First-principles data

compound	space group	theory	remark	magnetic moment [μB/atom]
MnRuO4	Cmmm	DFT-r2SCAN	-	0.2
V2B2O5	P21	r2SCAN+U	-	0.0
CdCuNaSe₂	#156	DFT-r2SCAN	-	0.0
GaCe₃	#221	DFT-PBE	-	0.7
CrLuF₅	#123	DFT-r2SCAN	-	0.0
NaIO₂F₂	#63	DFT-PBE	-	0.0
thorium germanate	#88	r2SCAN+rVV10	-	0.0
tungsten oxytetrachloride	#79	r2SCAN+rVV10	-	0.0
ReWHf	#63	DFT-r2SCAN	-	0.0
WBe2C2	P63/mmc	DFT-r2SCAN	-	0.0
Y2Pt3Ge3Si2	C2	DFT-r2SCAN	-	0.0
PNH₂I₂	#8	rev-vdW-DF2	-	0.0
ordered Mg₀.₇₅Zn₀.₂₅S	#10	r2SCANh	-	0.0
Cr₂MnNiO₆	#146	DFT-r2SCAN	the magnetic order is undecided	0.0
Si	I41/a	DFT-r2SCAN	-	0.0
Cs5Pr3Te7	P2/m	DFT-PBE	4f moments left out	0.0